| Formula | Case | Method | net restoring force F acting on the recoiling TiF at 120.68 fs [eV/Å] | net restoring force F acting on the recoiling TiF at 151.56 fs [eV/Å] |
|---|---|---|---|---|
| initially bare TiN(100), then modified (N replaced by 3 F: 1.4 per nm²) | recoil ejection of TiF from the surface, kick along the outward normal to the group TiF as a whole, which has 4 Ti-N and 1 Ti-F bonds to the surface and whose Ti lies 1.79 Å below the highest atom, 0.71 nm² cell at 0 K, one trajectory after a recoil of 8.397 eV | r²SCAN molecular dynamics | 0.49 | 0.24 |